Simulation summary

4H-SiC (P63mc), Sc_Si, 4H polytype, quasi-cubic (k) Si site, charge -1, no free-carrier scattering, 1e20 defects/cm³, averaged over directions / r2SCAN + T-matrix and Boltzmann transport (remark: this method missed its lab check on dopants that give free carriers; the defect's scattering is probably a little low) / lattice thermal conductivity at 300 K (free paths limited by boundaries to 20 nm) 25.8 W/(m K) / lattice thermal conductivity at 300 K (free paths limited by boundaries to 100 nm) 55.8 W/(m K) / lattice thermal conductivity at 300 K (free paths limited by boundaries to 1000 nm) 102 W/(m K)